Computed values

| compound | symmetry | method | excess enthalpy over a mechanical mixture of P42/mnm SnO2 and P42/mnm ZrO2 [meV atom⁻¹] |
|---|---|---|---|
| tetragonal ZrSnO4 | I4_1md | rigid-ion Morse (force field) | 3.645 |